First-principles data

| formula | theory | electron barrier from the first layer into the second [eV] | hole barrier from the first layer into the second [eV] | calculated first layer's gap [eV] | calculated second layer's gap [eV] |
|---|---|---|---|---|---|
| interface of GaAs with Al0.3125Ga0.6875As0.75P0.25 (substrate: AlAs(001)) | HSE06+SOC | 0.332 | 0.249 | 1.27 | 1.85 |
| interface of In0.875Ga0.125As0.125P0.875 with Al0.1875Ga0.8125As0.375P0.625 (substrate: GaAs(001)) | HSE06+SOC | 0.366 | 0.0554 | 1.33 | 1.76 |